Calculated properties

| Compound | Space group | System | Method | Remark | Electron affinity [eV] |
|---|---|---|---|---|---|
| LiHTe | Pmc21, orthorhombic | (110) surface plane, film 11.2 angstroms in thickness | PBEsol+D3(BJ) | - | 2.75 |
| Ca2SCl2 | R-3m | sheet, 2 layers | PBEsol+D3(BJ) | - | 3.44 |
| RbKNaSb | F-43m, cubic | (110) surface plane, film 14.4 angstroms in thickness | DFT (r2SCAN) | - | 1.49 |
| MgAgCl3 | P-31m, trigonal | (10-10) surface plane, film 22.7 angstroms in thickness | DFT (r2SCAN) | - | 3.93 |
| NaCaCoH6 | F-43m, cubic | (110) surface plane, film 9.8 angstroms in thickness | r2SCAN+rVV10 | - | 2.69 |
| ordered Cd0.8Zn0.2Se0.2Te0.8 | Cm, monoclinic | (010) surface plane, film 8.9 angstroms in thickness | DFT (LDA) | - | 4.20 |
| YHOSe | P21/m, monoclinic | (100) surface plane, film 15.4 angstroms in thickness | HISS | - | 2.48 |
| Ba2GaSnAs | P21/m, monoclinic | (100) surface plane, film 7.5 angstroms in thickness | hybrid DFT (HSE06) | - | 2.85 |
| ordered WS1.5Te0.5 | C2/m, monoclinic | two-dimensional structure, 2-layer | rVV10 | - | 3.54 |
| Y2AuP2O | C2/m, monoclinic | (110) surface plane, film 11.5 angstroms in thickness | SG4 | - | 2.91 |
| CaV2O6 | C2/c, monoclinic | (001) surface plane, film 8.3 angstroms in thickness | hybrid DFT (HSE06) | - | 3.64 |
| TaMoReS6 | - | neutral S vacancy (VS) (next to 1 Re and 2 Ta) in a sheet, 27 atoms per supercell | DFT (r2SCAN) | - | 4.75 |
| BaCuBiTe3 | P21/m, monoclinic | (010) surface plane, film 8.8 angstroms in thickness | DFT (PBEsol) | - | 3.35 |
| AlAsSiS | P3m1 | sheet, 1 layer | DFT (LDA) | doubtful | 4.21 |
| ordered In0.6Al0.4P0.2As0.8 | Imm2, orthorhombic | (100) surface plane, film 6.2 angstroms in thickness | DFT (r2SCAN) | - | 4.69 |
| La2NSeF | C2/m, monoclinic | (110) surface plane, film 11.4 angstroms in thickness | vdW-DF3-opt1 | - | 2.72 |